DFT results

- Sr2PdPtGe6 in Amm2, no. 38: DFT-PBEsol (remark: without LO-TO splitting) maximum zone-center phonon frequency (no LO-TO splitting) 241 cm^-1
- cobalt monosilicide (CoSi) in R-3m, no. 166: HSE12s V/N 11.8 Å³ per atom
- V2Au in C2/m, no. 12, -2.4% strain applied along the [001] axis: DFT-HSE06 V/N 14.4 Å³ per atom
- barium indate (Ba2In2O5) in Ima2, no. 46, +1.2% strain applied along the [100] axis: DFT-PBEsol (remark: doubtful) orientationally averaged electronic relative permittivity ε_r,∞ 4.678, isotropically averaged refractive index n(λ → ∞) 2.163